| Compound | Symmetry | Case | lab value | Theory | Remark | Result |
|---|---|---|---|---|---|---|
| cubic Cu3Pt | Pm-3m, #221 | - | - | PBE | - | DOS within ~0.2 eV of EF 0.428 states/eV per atom; shear modulus (VRH average) 53.69 GPa; polycrystalline Young's modulus (Hill) 145.3 GPa; C11 203.7 GPa; C12 145.2 GPa; C44 80.59 GPa |
| cubic gold monofluoride (AuF) | Fm-3m, #225 | - | - | LDA (VWN) | - | DOS within ~0.2 eV of EF 0.826 states/eV per atom; mean Fermi speed 2.652 10⁵ m/s |
| tetragonal Au2Cu2InSn | I4mm, #107 | sheared by +3.38% between the [110] and [001] axes | - | PBE | - | DOS within ~0.2 eV of EF 0.308 states/eV per atom; total energy per atom referenced to zero strain 2.216 meV per atom; σ_shear 1.055 GPa |
| trigonal vanadium(IV) sulfide (VS2) | P-3m1, #164 | - | - | LDA+SOC | - | DOS within ~0.2 eV of EF 0.684 states/eV per atom; mean Fermi speed 3.443 10⁵ m/s |
| tetragonal ordered Sn1.5Ge0.5C | I-4m2, #119 | -2% uniaxial deformation along [110] | - | r2SCAN | - | DOS within ~0.2 eV of EF 0.081 states/eV per atom |
| rhombohedral MnRuO3 | R3c, #161 | -1% equibiaxial strain in (0001) | - | PBE | - | DOS within ~0.2 eV of EF 0.394 states/eV per atom; spin polarization near the Fermi level 94.75 %; maximum spin magnetic moment on a single atom 2.947 μ_B; total energy per atom referenced to zero strain 1.057 meV per atom; mean in-plane stress (negative in compression) -1.689 GPa |
| tetragonal YPdTlO4 | I4mm, #107 | fixed YPdInO4 cell | - | PBE | doubtful | DOS within ~0.2 eV of EF 0.077 states/eV per atom |
| rhombohedral TiNb4C2N3 | R-3m, #166 | at a pressure of 7.5 GPa | - | PW91 | - | DOS within ~0.2 eV of EF 0.386 states/eV per atom |
| rhombohedral InNbO2 | R-3m, #166 | - | - | LDA | - | DOS within ~0.2 eV of EF 0.495 states/eV per atom; mean Fermi speed 5.092 10⁵ m/s |
| Ti2CN | Pmmn | - | - | r2SCAN | - | DOS within ~0.2 eV of EF 0.276 states/eV per atom |
| MnP-type iron(III) phosphide | Pnma, #62 | +2% equibiaxial strain in (001) | unstrained FeP (Pnma): ordered moment = 0.46 μB (for Fe, 4.2 K, Fe I site) | PBEsol | not the ground state | DOS within ~0.2 eV of EF 0.511 states/eV per atom; spin polarization near the Fermi level -50.37 %; maximum spin magnetic moment on a single atom 0.421 μ_B; total energy per atom referenced to zero strain 11.17 meV per atom; mean in-plane stress (negative in compression) 7.785 GPa |
| monoclinic La2ScTiO6 | Pm, #6 | fixed La2LuScO6 cell | - | PBE | - | DOS within ~0.2 eV of EF 0.283 states/eV per atom; spin polarization near the Fermi level 92.44 %; maximum spin magnetic moment on a single atom 0.618 μ_B |
| tetragonal ScNbPb4 | I422, #97 | - | - | PBEsol | - | DOS within ~0.2 eV of EF 0.705 states/eV per atom |
| Ag2ZnSiSe4 | P-3m1 | - | - | PBE+D3(BJ) | - | DOS within ~0.2 eV of EF 0.420 states/eV per atom |
| monoclinic PbSi3C2Ge2 | Pm, #6 | - | - | PBE | - | DOS within ~0.2 eV of EF 0.048 states/eV per atom |
| Ta5NbN3 | Cm | +2% biaxial strain in the (001) plane | - | RPBE | - | DOS within ~0.2 eV of EF 0.374 states/eV per atom |